Relaxed structures from a DFT study of W on Sn's site in Zn2SnO4 (P4122)

They can include metastable forms and reference structures, such as a clean host or a free molecule. Learned potentials proposed many of the starting structures, and made any amorphous part.

A periodic cell (O64Sn15WZn32, charge +2), relaxed in r2SCAN with forces of up to 0.29 eV/Å left:
112
Lattice="6.133 6.133 -8.6148 6.133 -6.133 -8.6148 -6.133 6.133 -8.6148" pbc="T T T"
Zn 4.739 6.127 -23.697
O 6.076 4.571 -23.639
O 4.556 3.207 -21.617
O 4.561 6.075 -21.599
O 7.721 3.211 -21.463
Zn 6.13 4.764 -21.536
Zn 4.569 7.683 -20.462
O 2.928 4.557 -19.462
Sn 7.587 3.072 -19.392
O 6.194 4.559 -19.44
O 6.203 1.568 -19.296
O 9.078 1.58 -19.301
O 2.924 7.73 -19.3
O 3.013 1.609 -19.152
Zn 4.579 4.58 -18.321
O 4.438 0.119 -17.316
O 7.689 0.065 -17.278
O 1.659 2.869 -17.308
O 7.715 2.937 -17.317
O 1.567 6.181 -17.29
O 1.586 9.068 -17.313
O 1.696 0.117 -17.161
O 10.712 0.065 -17.188
W 3.064 1.35 -17.233
Zn 6.193 1.439 -17.23
Sn 9.201 1.434 -17.232
O 4.469 2.867 -17.162
O 4.564 6.181 -17.173
Sn 3.065 7.557 -17.232
Zn 1.55 4.58 -16.143
Zn 1.572 10.598 -16.069
O 3.125 1.603 -15.314
O 6.013 1.549 -15.176
O -0.072 1.57 -15.168
O 9.321 1.579 -15.164
O 3.209 7.731 -15.165
Sn -1.456 3.072 -15.071
Sn 4.686 3.099 -15.104
O 6.074 4.564 -15.053
Zn -1.377 6.139 -15.079
Zn 4.765 6.153 -15.073
O -0.052 7.7 -15.129
Sn -1.433 9.194 -15.076
O 9.345 -1.579 -14.99
O 3.258 -1.517 -15.005
Zn 4.823 -0.022 -14.972
O -0.064 4.559 -15.023
O 3.202 4.554 -15.003
Zn 1.486 1.562 -13.978
Zn 7.686 1.558 -13.999
Zn 1.563 7.685 -14.002
O 4.573 -2.922 -13.009
O 4.571 -0.056 -12.959
O -1.59 3.21 -13
O 4.536 3.179 -13.047
Zn 6.128 4.724 -12.951
O -1.575 6.076 -12.962
O 4.581 6.063 -12.975
Sn 3.073 -1.436 -12.916
Zn 6.138 -1.41 -12.902
Sn 9.197 -1.434 -12.925
O 1.575 -0.056 -12.888
O 7.683 -0.068 -12.877
Sn 3.065 4.699 -12.924
Zn 0.001 4.763 -12.927
O 1.57 6.075 -12.866
O 7.728 -2.953 -12.805
O 1.576 3.203 -12.849
O 7.692 3.212 -12.84
Zn -1.485 7.697 -11.878
Zn 4.566 1.566 -11.828
O 2.929 -1.567 -10.856
O 2.92 4.553 -10.861
Sn 7.579 -3.032 -10.751
O 6.189 -1.568 -10.799
Zn 1.375 0.004 -10.77
Zn 7.501 0.019 -10.777
Sn 1.432 3.059 -10.773
Sn 7.552 3.065 -10.767
O -3.259 4.615 -10.845
O 0.058 4.569 -10.826
O 6.172 4.563 -10.813
Zn 1.394 6.126 -10.769
O 6.253 -4.583 -10.676
O 0.051 1.566 -10.719
O 2.924 1.576 -10.691
O 6.186 1.569 -10.711
Zn -1.571 4.463 -9.782
Zn 4.556 -1.534 -9.681
Zn 4.546 4.559 -9.682
O 1.569 0.067 -8.679
O 1.573 2.927 -8.707
Zn 6.077 -4.692 -8.617
O 4.562 0.068 -8.555
Zn 0.002 1.367 -8.62
Sn 3.065 1.444 -8.618
Zn 6.131 1.367 -8.612
O 4.552 -3.196 -8.533
O -1.587 2.934 -8.536
O 4.559 2.926 -8.528
Zn 1.577 -1.534 -7.554
Zn 1.585 4.56 -7.553
O -0.053 1.57 -6.523
O 3.208 1.577 -6.545
Sn -1.42 3.066 -6.467
O 3.203 -1.567 -6.378
O -0.043 4.568 -6.425
Zn 1.567 1.566 -5.405
Sn 3.059 -1.434 -4.318
O 1.561 -0.055 -4.272
Zn -1.553 1.555 -3.237
Zn 1.303 -0.027 -2.255

A periodic cell (O64Sn15WZn32, atomic moments summing to 1.7 μB), relaxed in r2SCAN with forces of up to 0.13 eV/Å left:
112
Lattice="6.133 6.133 -8.6148 6.133 -6.133 -8.6148 -6.133 6.133 -8.6148" pbc="T T T"
Zn 4.745 6.126 -23.696
O 6.079 4.57 -23.64
O 4.558 3.209 -21.62
O 4.565 6.078 -21.601
O 7.714 3.207 -21.461
Zn 6.131 4.763 -21.538
Zn 4.57 7.685 -20.46
O 2.924 4.563 -19.474
Sn 7.572 3.069 -19.388
O 6.189 4.563 -19.442
O 6.192 1.564 -19.301
O 9.069 1.579 -19.302
O 2.922 7.715 -19.304
O 2.987 1.612 -19.229
Zn 4.57 4.581 -18.323
O 4.449 0.083 -17.263
O 7.683 0.062 -17.282
O 1.671 2.899 -17.3
O 7.708 2.93 -17.313
O 1.566 6.181 -17.289
O 1.58 9.063 -17.315
O 1.674 0.076 -17.225
O 10.712 0.058 -17.182
W 3.076 1.395 -17.228
Zn 6.147 1.406 -17.238
Sn 9.2 1.428 -17.234
O 4.473 2.909 -17.161
O 4.565 6.183 -17.174
Sn 3.065 7.558 -17.232
Zn 1.562 4.579 -16.141
Zn 1.566 10.659 -16.117
O 6.031 1.55 -15.177
O -0.061 1.561 -15.162
O 3.135 1.625 -15.241
O 9.328 1.578 -15.165
O 3.209 7.72 -15.162
Sn -1.439 3.067 -15.077
Sn 4.687 3.085 -15.086
Zn -1.374 6.133 -15.078
Zn 4.761 6.143 -15.073
O -0.054 7.696 -15.134
Sn -1.428 9.197 -15.077
O 6.074 -1.556 -15.038
O 9.341 -1.579 -15.001
O 3.236 -1.543 -15
Zn 4.771 -0.007 -15.035
O -0.057 4.561 -15.023
O 3.207 4.569 -14.989
O 6.073 4.563 -15.034
Zn 1.526 1.566 -13.992
Zn 7.679 1.56 -14.013
Zn 1.561 7.687 -14.004
O 4.567 -2.923 -13.005
O 4.565 -0.048 -12.978
O -1.583 3.205 -13.005
O 4.547 3.196 -13.02
O -1.569 6.079 -12.971
O 4.576 6.075 -12.97
Sn 3.067 -1.431 -12.919
Zn 6.132 -1.387 -12.917
Sn 9.198 -1.429 -12.935
O 1.567 -0.053 -12.879
O 7.686 -0.06 -12.881
Sn 3.065 4.707 -12.914
Zn -0.001 4.763 -12.925
Zn 6.133 4.751 -12.929
O 1.565 6.08 -12.863
O 7.717 -2.938 -12.83
O 1.573 3.21 -12.844
O 7.695 3.208 -12.848
Zn -1.532 7.699 -11.855
Zn 4.566 1.563 -11.833
O 2.927 -1.572 -10.854
O -3.234 4.579 -10.853
Sn 7.58 -3.057 -10.762
O 6.195 -1.576 -10.814
Zn 1.373 0 -10.772
Zn 7.504 0.004 -10.776
Sn 1.427 3.064 -10.773
Sn 7.554 3.061 -10.773
O 0.053 4.571 -10.824
O 2.922 4.556 -10.848
O 6.19 4.573 -10.815
Zn 1.385 6.128 -10.769
O 6.229 -4.581 -10.675
O 0.053 1.563 -10.715
O 2.921 1.576 -10.689
O 6.185 1.561 -10.713
Zn 4.568 -1.552 -9.692
Zn -1.571 4.515 -9.742
Zn 4.566 4.564 -9.692
O 1.566 0.057 -8.676
O 1.574 2.924 -8.702
Zn 6.126 -4.741 -8.611
O 4.566 0.055 -8.56
Zn 0.001 1.365 -8.618
Sn 3.066 1.431 -8.618
Zn 6.132 1.364 -8.615
O 4.562 -3.207 -8.537
O -1.581 2.93 -8.537
O 4.559 2.923 -8.533
Zn 1.566 -1.548 -7.543
Zn 1.568 4.566 -7.545
O -0.053 1.565 -6.522
O 3.211 1.575 -6.546
Sn -1.423 3.064 -6.465
O 3.206 -1.573 -6.382
Zn 1.567 1.561 -5.399
Sn 3.064 -1.432 -4.317
O 1.567 -0.049 -4.254
Zn -1.546 1.561 -3.223
Zn 1.365 -0.01 -2.188

A periodic cell (O64Sn15WZn32, charge +1, atomic moments summing to 1 μB), relaxed in r2SCAN:
112
Lattice="6.133 6.133 -8.6148 6.133 -6.133 -8.6148 -6.133 6.133 -8.6148" pbc="T T T"
Zn 4.746 6.128 -23.699
O 6.075 4.568 -23.64
O 4.555 3.208 -21.623
O 4.562 6.077 -21.601
O 7.716 3.205 -21.46
Zn 6.131 4.765 -21.537
Zn 4.571 7.684 -20.46
O 2.927 4.564 -19.473
Sn 7.574 3.068 -19.389
O 6.193 4.562 -19.441
O 6.195 1.566 -19.306
O 9.07 1.58 -19.3
O 2.922 7.717 -19.302
O 2.987 1.615 -19.222
Zn 4.573 4.579 -18.322
O 4.449 0.079 -17.262
O 7.684 0.067 -17.28
O 1.667 2.899 -17.3
O 7.708 2.931 -17.315
O 1.566 6.183 -17.289
O 1.583 9.062 -17.314
O 1.679 0.076 -17.215
O 10.713 0.065 -17.185
W 3.071 1.392 -17.231
Zn 6.142 1.413 -17.237
Sn 9.2 1.432 -17.233
O 4.472 2.903 -17.162
O 4.566 6.184 -17.175
Sn 3.066 7.557 -17.233
Zn 1.559 4.579 -16.142
Zn 1.564 10.653 -16.113
O -0.063 1.565 -15.158
O 3.141 1.621 -15.246
O 6.032 1.554 -15.172
O 9.327 1.579 -15.165
O 3.209 7.72 -15.163
Sn -1.442 3.068 -15.076
Sn 4.682 3.085 -15.088
Zn -1.378 6.133 -15.079
Zn 4.761 6.142 -15.071
O -0.055 7.696 -15.132
Sn -1.43 9.194 -15.079
O 6.07 -1.557 -15.039
O 9.341 -1.578 -14.997
O 3.233 -1.549 -14.997
Zn 4.772 -0.002 -15.03
O -0.061 4.562 -15.024
O 3.204 4.566 -14.991
O 6.071 4.561 -15.037
Zn 1.529 1.566 -13.994
Zn 7.679 1.558 -14.012
Zn 1.561 7.685 -14.004
O 4.566 -2.926 -13.006
O 4.565 -0.054 -12.975
O -1.585 3.204 -13.006
O 4.548 3.193 -13.021
O -1.571 6.078 -12.969
O 4.578 6.071 -12.969
Sn 3.066 -1.434 -12.919
Zn 6.132 -1.398 -12.915
Sn 9.196 -1.431 -12.93
O 1.57 -0.055 -12.881
O 7.686 -0.062 -12.882
Sn 3.068 4.703 -12.919
Zn 6.133 4.737 -12.933
Zn 0 4.765 -12.926
O 1.569 6.077 -12.864
O 7.716 -2.94 -12.829
O 1.576 3.209 -12.842
O 7.697 3.206 -12.846
Zn -1.531 7.7 -11.855
Zn 4.568 1.56 -11.833
O 2.928 -1.574 -10.855
O -3.232 4.579 -10.855
O 2.923 4.555 -10.853
Sn 7.584 -3.053 -10.761
O 6.195 -1.576 -10.812
Zn 1.377 0 -10.771
Zn 7.503 0.006 -10.779
Sn 1.429 3.061 -10.771
Sn 7.558 3.064 -10.77
O 0.057 4.568 -10.825
O 6.195 4.574 -10.813
Zn 1.386 6.128 -10.766
O 6.231 -4.578 -10.679
O 0.054 1.563 -10.718
O 2.923 1.577 -10.688
O 6.189 1.565 -10.713
Zn 4.568 -1.549 -9.691
Zn -1.567 4.515 -9.742
Zn 4.567 4.571 -9.693
O 1.568 0.06 -8.675
O 1.575 2.929 -8.702
Zn 6.126 -4.726 -8.612
O 4.563 0.059 -8.561
Zn 0.002 1.365 -8.619
Sn 3.066 1.437 -8.618
Zn 6.131 1.365 -8.614
O 4.56 -3.204 -8.535
O -1.583 2.929 -8.537
O 4.558 2.928 -8.534
Zn 1.565 -1.546 -7.544
Zn 1.565 4.572 -7.544
O -0.057 1.567 -6.521
O 3.209 1.576 -6.547
Sn -1.426 3.066 -6.467
O 3.204 -1.575 -6.38
Zn 1.564 1.56 -5.4
Sn 3.064 -1.434 -4.316
O 1.566 -0.054 -4.258
Zn -1.547 1.558 -3.224
Zn 1.361 -0.003 -2.199

A periodic cell (O160Sn39WZn80, charge +2), relaxed in r2SCAN:
280
Lattice="6.133 12.266 -8.6148 6.133 12.266 8.6148 12.266 -6.133 -8.6148" pbc="T T T"
O 18.337 7.706 -15.167
Zn 17 6.131 -15.077
O 16.825 3.211 -13.005
O 16.833 6.077 -12.986
O 16.821 9.34 -13.007
Sn 15.328 4.701 -12.924
O 13.832 6.077 -12.867
Zn 18.391 10.896 -12.921
O 13.842 9.343 -12.837
O 19.975 9.33 -12.847
Zn 16.839 7.691 -11.847
O 15.195 4.556 -10.855
Zn 13.643 0.022 -10.779
Sn 13.7 3.07 -10.768
O 12.325 4.57 -10.824
Zn 13.643 6.134 -10.769
Sn 13.709 9.197 -10.769
Sn 19.827 9.196 -10.766
O 12.331 10.708 -10.817
O 15.192 10.695 -10.848
O 18.458 10.696 -10.828
Zn 19.772 12.263 -10.77
O 12.324 1.57 -10.716
O 15.194 1.572 -10.688
O 12.323 7.709 -10.709
O 15.197 7.711 -10.685
O 18.459 7.692 -10.723
O 18.456 13.826 -10.714
O 21.326 13.836 -10.686
Zn 10.699 10.597 -9.787
Zn 10.704 4.577 -9.7
Zn 16.839 4.576 -9.698
Zn 16.846 10.704 -9.692
O 13.836 0.046 -8.679
O 13.846 2.92 -8.699
O 13.841 6.188 -8.67
O 7.721 9.074 -8.693
O 13.848 9.058 -8.699
O 13.816 12.338 -8.657
O 19.962 12.317 -8.67
O 10.566 12.382 -8.693
O 19.976 15.185 -8.7
Zn 12.211 -4.681 -8.613
O 10.7 0.064 -8.559
Zn 12.267 1.38 -8.616
Sn 15.335 1.428 -8.619
O 10.703 6.198 -8.562
O 16.839 6.188 -8.56
Zn 12.28 7.495 -8.616
Zn 18.401 7.506 -8.614
Sn 9.201 7.559 -8.616
Sn 15.341 7.562 -8.614
O 16.831 12.318 -8.555
Zn 18.402 13.639 -8.613
Zn 12.322 13.705 -8.612
Sn 15.345 13.699 -8.615
Sn 21.462 13.69 -8.614
O 10.687 2.933 -8.535
O 10.678 9.078 -8.535
O 16.826 9.059 -8.528
O 7.833 12.383 -8.535
O 16.82 15.195 -8.529
Zn 13.816 -1.543 -7.53
Zn 7.687 4.569 -7.544
Zn 13.825 4.568 -7.542
Zn 13.854 10.7 -7.55
Zn 19.952 10.701 -7.544
Zn 19.948 16.831 -7.545
Zn 7.696 10.595 -7.441
O 9.261 13.869 -6.698
O 12.148 13.819 -6.559
O 9.339 -4.557 -6.548
Sn 10.813 -3.056 -6.457
Zn 10.89 0.007 -6.462
O 9.342 1.582 -6.547
O 12.209 1.568 -6.519
O 15.477 1.569 -6.548
Sn 10.835 3.072 -6.466
Zn 10.895 6.132 -6.462
Zn 17.024 6.131 -6.459
O 6.076 7.705 -6.515
O 9.335 7.743 -6.55
O 12.212 7.703 -6.523
O 15.481 7.707 -6.541
O 18.343 7.695 -6.51
Sn 4.688 9.194 -6.457
Sn 10.848 9.2 -6.466
Sn 16.973 9.196 -6.458
Zn 17.027 12.263 -6.458
O 15.459 13.848 -6.547
O 18.335 13.828 -6.511
O 21.603 13.834 -6.541
Sn 16.968 15.334 -6.459
Sn 10.828 15.37 -6.48
Zn 17.026 18.401 -6.462
O 9.328 -1.573 -6.377
O 12.205 -1.574 -6.415
O 9.337 4.564 -6.382
O 12.211 4.569 -6.409
O 15.476 4.558 -6.374
O 6.068 10.705 -6.409
O 12.214 10.709 -6.437
O 15.48 10.684 -6.375
O 18.348 10.693 -6.392
O 9.385 10.751 -6.391
Zn 10.955 12.253 -6.354
O 12.211 16.832 -6.429
O 15.474 16.825 -6.377
O 18.34 16.833 -6.405
O 21.605 16.824 -6.383
Zn 7.701 1.556 -5.395
Zn 13.826 1.559 -5.391
Zn 7.69 7.681 -5.382
Zn 13.834 7.682 -5.391
Zn 7.618 13.828 -5.354
Zn 13.829 13.823 -5.389
Zn 19.956 13.819 -5.385
Zn 19.955 19.956 -5.384
O 10.697 -0.056 -4.365
O 4.556 3.198 -4.383
O 10.689 3.21 -4.396
O 16.828 3.201 -4.391
O 4.568 6.066 -4.355
O 10.702 6.08 -4.37
O 16.834 9.339 -4.379
O 10.696 9.352 -4.401
O 16.83 12.207 -4.357
O 10.663 15.439 -4.427
O 16.814 15.474 -4.392
O 10.701 18.324 -4.369
O 16.831 18.342 -4.361
Zn 6.14 -1.378 -4.314
Sn 9.197 -1.428 -4.306
O 13.831 -0.065 -4.263
Sn 9.203 4.702 -4.312
Sn 15.336 4.698 -4.304
Zn 6.138 4.756 -4.308
Zn 12.27 4.756 -4.31
O 7.7 6.073 -4.25
O 13.84 6.075 -4.251
O 16.853 6.065 -4.34
Sn 9.202 10.834 -4.295
Sn 15.33 10.835 -4.31
Zn 6.124 10.891 -4.298
Zn 12.275 10.86 -4.288
Zn 18.392 10.893 -4.305
O 7.704 12.209 -4.273
O 10.698 12.218 -4.346
O 13.816 12.203 -4.273
Sn 9.194 16.962 -4.307
Zn 12.27 17.022 -4.308
Sn 15.33 16.968 -4.309
Zn 18.398 17.024 -4.307
O 13.829 18.343 -4.253
O 7.695 -0.052 -4.243
O 7.709 3.203 -4.222
O 13.85 3.202 -4.225
O 7.719 9.346 -4.237
O 13.846 9.336 -4.227
O 19.963 12.193 -4.246
O 13.828 15.47 -4.238
O 19.978 15.468 -4.224
Zn 4.649 1.562 -3.265
Zn 10.716 1.566 -3.24
Zn 4.578 7.695 -3.236
Zn 10.716 7.691 -3.235
Zn 16.845 7.692 -3.237
Zn 10.705 13.833 -3.198
Zn 16.842 13.832 -3.234
Zn 10.702 19.95 -3.234
Zn 16.849 19.953 -3.238
Zn 7.531 0.004 -2.151
Sn 7.585 3.075 -2.157
Sn 13.696 3.06 -2.156
O 2.939 4.54 -2.227
O 6.192 4.557 -2.197
O 9.065 4.561 -2.238
O 12.325 4.563 -2.212
O 15.19 4.552 -2.234
Zn 7.514 6.135 -2.154
Zn 13.639 6.127 -2.156
Sn 7.569 9.197 -2.158
Sn 13.704 9.195 -2.153
O 6.196 10.699 -2.214
O 9.061 10.694 -2.237
O 12.328 10.695 -2.207
O 15.188 10.694 -2.242
O 18.457 10.7 -2.185
Zn 13.642 12.266 -2.153
Sn 13.697 15.33 -2.158
O 9.06 16.81 -2.245
O 12.316 16.825 -2.219
O 15.183 16.826 -2.241
Zn 13.634 18.392 -2.154
O 6.191 1.572 -2.057
O 9.062 1.578 -2.067
O 6.194 7.698 -2.105
O 9.068 7.717 -2.077
O 12.332 7.698 -2.102
O 15.214 7.717 -2.069
O 18.518 7.688 -2.053
Sn 19.839 9.238 -2.132
Zn 7.508 12.262 -2.146
O 9.054 13.839 -2.071
O 12.326 13.83 -2.1
O 15.19 13.843 -2.076
O 12.321 19.963 -2.095
O 15.2 20.007 -2.067
Sn 13.686 21.461 -2.149
O 3.008 1.605 -1.914
Zn 4.58 4.587 -1.085
Zn 10.713 4.581 -1.079
Zn 16.812 4.56 -1.062
Zn 10.71 10.71 -1.075
Zn 16.819 10.729 -1.079
Zn 10.704 16.84 -1.08
O 1.67 2.868 -0.071
O 7.709 2.935 -0.078
O 7.703 6.2 -0.059
O 13.835 6.186 -0.057
O 7.711 9.06 -0.089
O 13.849 9.058 -0.084
O 7.7 12.324 -0.052
O 13.834 12.326 -0.055
O 7.708 15.188 -0.083
O 13.839 15.194 -0.087
O 13.829 18.463 -0.057
W 3.067 1.344 0.001
O 16.856 6.204 0.044
Zn 6.135 7.512 -0.002
Zn 12.266 7.508 -0.001
Sn 9.206 7.574 -0.005
Sn 15.326 7.561 -0.001
Zn 12.269 13.642 0.002
Sn 9.2 13.697 0.001
Sn 15.333 13.705 -0.003
Zn 12.258 19.767 0.004
O 4.461 2.867 0.075
O 4.568 6.179 0.062
O 10.701 6.195 0.055
O 4.558 9.054 0.077
O 10.694 9.065 0.085
O 16.822 9.07 0.079
O 10.702 12.326 0.052
O 10.687 15.192 0.081
O 10.698 18.451 0.057
O 10.688 21.319 0.089
Zn 7.716 4.598 1.074
Zn 7.686 10.702 1.066
Zn 13.815 10.709 1.07
O 6.079 7.705 2.1
O 9.34 7.716 2.07
O 12.207 7.704 2.102
Sn 4.696 9.201 2.146
Zn 10.89 12.266 2.148
O 9.346 13.839 2.073
O 12.206 13.83 2.107
Sn 10.836 15.332 2.149
O 3.195 4.538 2.227
Zn 4.767 6.153 2.161
Sn 10.832 9.201 2.154
O 6.076 10.696 2.208
O 9.337 10.692 2.237
O 12.204 10.703 2.214
O 9.333 16.808 2.244
O 12.206 16.834 2.211
Zn 10.889 18.398 2.155
Zn 7.698 7.688 3.223
Zn 7.698 13.827 3.209
O 10.682 9.349 4.235
Sn 9.196 10.832 4.296
Zn 6.127 10.853 4.291
O 10.695 12.207 4.274
Sn 9.202 16.962 4.305
O 7.707 9.347 4.4
O 7.7 12.215 4.355
O 7.735 15.438 4.43
O 6.188 10.704 6.442
O 9.013 10.749 6.392
Zn 7.442 12.251 6.366

A periodic cell (O64Sn15WZn32, charge +2), relaxed in HSE06 with forces of up to 0.21 eV/Å left:
112
Lattice="6.133 6.133 -8.6148 6.133 -6.133 -8.6148 -6.133 6.133 -8.6148" pbc="T T T"
Zn 4.735 6.128 -23.695
O 4.548 3.2 -21.624
O 4.557 6.06 -21.593
O 7.73 3.204 -21.454
Zn 6.13 4.752 -21.529
Zn 4.574 7.679 -20.463
O 2.934 4.546 -19.473
Sn 7.592 3.071 -19.393
O 6.211 4.551 -19.433
O 6.215 1.575 -19.305
O 9.079 1.588 -19.291
O 2.926 7.738 -19.291
O 3.013 1.618 -19.13
Zn 4.585 4.592 -18.322
O 4.422 0.131 -17.317
O 7.69 0.082 -17.278
O 1.673 2.87 -17.311
O 7.719 2.934 -17.325
O 1.572 6.198 -17.286
O 1.592 9.072 -17.319
O 1.711 0.132 -17.155
O 10.71 0.082 -17.188
W 3.067 1.351 -17.234
Sn 9.2 1.437 -17.232
Zn 6.189 1.451 -17.233
O 4.458 2.871 -17.156
O 4.559 6.199 -17.177
Sn 3.066 7.563 -17.233
Zn 1.546 4.591 -16.142
Zn 1.561 10.593 -16.057
O 3.121 1.613 -15.336
O -0.082 1.576 -15.159
O 5.998 1.559 -15.174
O 9.319 1.588 -15.173
O 3.207 7.738 -15.175
Sn -1.46 3.07 -15.073
Sn 4.68 3.102 -15.106
O 6.06 4.555 -15.057
Zn -1.385 6.136 -15.082
Zn 4.758 6.15 -15.074
O -0.07 7.707 -15.122
Sn -1.443 9.193 -15.076
O 9.34 -1.585 -14.981
O 3.251 -1.529 -14.992
Zn 4.818 -0.016 -14.961
O 3.198 4.543 -14.991
O -0.079 4.551 -15.032
O -0.074 10.694 -15.021
Zn 7.682 1.548 -14
Zn 1.478 1.556 -13.969
Zn 1.558 7.679 -14.002
O 4.532 3.178 -13.056
O 4.567 -2.926 -13.014
O 4.563 -0.066 -12.953
O -1.598 3.205 -13.012
Zn 6.13 4.717 -12.954
O 4.575 6.049 -12.974
O -1.581 6.062 -12.961
Sn 3.071 -1.442 -12.914
Zn 6.135 -1.415 -12.896
Sn 9.198 -1.44 -12.926
O 1.58 -0.072 -12.888
O 7.69 -0.083 -12.876
Sn 3.065 4.693 -12.923
Zn 0.002 4.752 -12.936
O 1.575 6.06 -12.872
O 7.732 -2.955 -12.796
O 1.584 3.199 -12.84
O 7.698 3.206 -12.835
Zn -1.479 7.691 -11.881
Zn 4.583 7.681 -11.851
Zn 4.57 1.565 -11.824
O 2.932 -1.578 -10.864
O 2.925 4.548 -10.869
O -3.253 4.603 -10.859
O 6.204 -1.577 -10.793
Zn 1.384 0.003 -10.767
Zn 7.508 0.016 -10.775
Sn 1.443 3.06 -10.773
Sn 7.561 3.065 -10.767
O 0.073 4.56 -10.83
O 6.196 4.562 -10.81
Zn 1.398 6.127 -10.771
O 6.267 -4.573 -10.678
Sn 7.584 -3.029 -10.746
O 0.069 1.574 -10.728
O 2.927 1.586 -10.679
O 6.202 1.577 -10.713
Zn -1.562 4.458 -9.794
Zn 4.561 -1.534 -9.68
Zn 4.56 4.57 -9.683
O 1.576 0.078 -8.674
O 1.582 2.935 -8.714
Zn 6.077 -4.679 -8.616
O 4.555 0.078 -8.56
Zn 0.005 1.377 -8.626
Sn 3.065 1.45 -8.618
Zn 6.127 1.377 -8.609
O 4.547 -3.197 -8.526
O -1.593 2.939 -8.531
O 4.55 2.934 -8.521
Zn 1.57 -1.535 -7.555
Zn 1.572 4.571 -7.551
O 3.205 1.585 -6.556
O -0.07 1.578 -6.523
Sn -1.429 3.067 -6.468
O 3.2 -1.579 -6.371
O -0.065 4.565 -6.425
Zn 1.561 1.564 -5.411
Sn 3.06 -1.441 -4.322
O 1.569 -0.065 -4.28
Zn 1.31 -0.019 -2.269

A periodic cell (O64Sn15WZn32, charge +1, net moment 1 μB), relaxed in HSE06:
112
Lattice="6.133 6.133 -8.6148 6.133 -6.133 -8.6148 -6.133 6.133 -8.6148" pbc="T T T"
Zn 4.74 6.128 -23.696
O 4.547 3.204 -21.631
O 4.556 6.061 -21.595
Zn 6.13 4.752 -21.535
O 7.724 3.202 -21.448
Zn 4.575 7.683 -20.465
O 2.929 4.553 -19.481
Sn 7.583 3.07 -19.388
O 6.208 4.555 -19.434
O 6.208 1.574 -19.311
O 9.073 1.588 -19.29
O 2.927 7.727 -19.292
O 2.984 1.616 -19.215
Zn 4.577 4.588 -18.32
O 4.439 0.095 -17.264
O 7.694 0.077 -17.28
O 1.673 2.899 -17.31
O 7.715 2.93 -17.324
O 1.574 6.202 -17.283
O 1.589 9.069 -17.323
O 1.684 0.09 -17.22
O 10.702 0.075 -17.185
W 3.076 1.402 -17.229
Zn 6.151 1.415 -17.238
Sn 9.2 1.438 -17.233
O 4.471 2.907 -17.15
O 4.558 6.203 -17.181
Sn 3.066 7.57 -17.232
Zn 1.556 4.586 -16.145
Zn 1.559 10.661 -16.111
O 3.139 1.628 -15.254
O -0.078 1.573 -15.154
O 6.015 1.559 -15.169
O 9.324 1.587 -15.175
O 3.205 7.729 -15.172
Sn -1.45 3.068 -15.078
Sn 4.678 3.086 -15.086
Zn -1.385 6.134 -15.079
Zn 4.753 6.142 -15.073
O -0.071 7.706 -15.126
Sn -1.441 9.194 -15.078
O 3.228 -1.559 -14.984
O 9.337 -1.586 -14.986
Zn 4.765 -0.007 -15.027
O -0.075 4.554 -15.032
O 3.203 4.557 -14.982
O 6.057 4.554 -15.043
O -0.073 10.693 -15.027
Zn 1.521 1.56 -13.992
Zn 7.674 1.55 -14.01
Zn 1.556 7.683 -14.001
O 4.56 -2.927 -13.013
O 4.557 -0.066 -12.972
O -1.593 3.202 -13.019
O 4.541 3.192 -13.031
O -1.577 6.061 -12.967
O 4.569 6.058 -12.967
Sn 3.067 -1.442 -12.916
Zn 6.132 -1.4 -12.913
Sn 9.196 -1.439 -12.929
O 1.576 -0.071 -12.883
O 7.694 -0.077 -12.882
Sn 3.068 4.696 -12.919
Zn 6.133 4.735 -12.934
Zn 0.001 4.753 -12.93
O 1.575 6.062 -12.869
O 7.722 -2.941 -12.818
O 1.584 3.204 -12.834
O 7.703 3.204 -12.838
Zn -1.527 7.693 -11.856
Zn 4.573 1.558 -11.835
O 2.932 -1.581 -10.862
O 2.927 4.548 -10.863
O -3.227 4.567 -10.869
Sn 7.59 -3.054 -10.763
O 6.211 -1.582 -10.804
Zn 1.384 0.002 -10.771
Zn 7.512 0.007 -10.776
Sn 1.44 3.062 -10.773
Sn 7.566 3.063 -10.771
O 0.072 4.56 -10.823
O 6.207 4.565 -10.81
Zn 1.391 6.13 -10.769
O 6.245 -4.571 -10.681
O 0.069 1.574 -10.725
O 2.928 1.585 -10.678
O 6.203 1.573 -10.718
Zn 4.574 -1.547 -9.685
Zn -1.562 4.517 -9.748
Zn 4.572 4.572 -9.688
O 1.574 0.075 -8.671
O 1.583 2.931 -8.713
Zn 6.12 -4.728 -8.611
O 4.558 0.075 -8.565
Zn 0.001 1.379 -8.622
Sn 3.066 1.444 -8.617
Zn 6.131 1.378 -8.613
O 4.553 -3.205 -8.526
O -1.59 2.937 -8.527
O 4.549 2.93 -8.522
Zn 1.56 -1.545 -7.549
Zn 1.561 4.573 -7.547
O 3.204 1.584 -6.557
O -0.071 1.575 -6.517
Sn -1.435 3.065 -6.465
O 3.2 -1.582 -6.374
O -0.077 4.568 -6.428
Zn 1.559 1.556 -5.398
Sn 3.063 -1.442 -4.32
O 1.574 -0.067 -4.261
Zn -1.542 1.552 -3.225
Zn 1.368 -0.009 -2.198
